DFT results

Q: What does r2SCAN give for Zr3Ti2VNi2 [C2]?
A: The formation enthalpy is 0.0 eV per atom.